Simulation summary

An O atom (of a hydroxyl; neighbours Ga at 2.02 Å (which has 5 O), In at 2.06 Å (5 O); H at 0.981 Å; 0.98 Å from the defect) at interstitial H (charge +1; as a hydroxyl; nearest metals Ga at 2.5 Å, Ga at 2.6 Å, Zn at 2.6 Å, In at 2.7 Å and Ga at 2.9 Å) in InGaZnO4 (amorphous, low density, 5.24 g/cm³) (broadening width 1 eV, energies corrected to reproduce the experimental peak in ZnO) was studied in r2SCAN with a full core hole (remark: not checked against measurements; a learned potential made the glass), where its maximum cross section σ_max of the sole O K-edge absorption peak equals 1.14 Mb.